Computed values

| Compound | Case | Method | Remark | Result |
|---|---|---|---|---|
| gas-phase dissociative electron attachment e⁻ + SiF3(NHtBu) → SiF3⁻ + NHtBu | - | PBE0-D3(BJ)//ωB97X-D3(BJ) | not checked against measurements | thermodynamic energy threshold E_thr at 0 K 2.39 eV |
| amorphous SiO2 with 4.1 OH per nm² | reaction EtOH → OEt* + H* (by O-H scission, opening one of the surface's Si-O bonds; EtOH = ethanol), 1.45 nm² cell | optB88-vdW//r2SCAN+rVV10 | r2SCAN+rVV10 missed its lab check on barriers; a lower path may exist; one patch of a glass that a learned potential made; the slab has a lower form | energy barrier with respect to the adsorbed state 1.47 eV; TS energy relative to separated reactants 0.36 eV |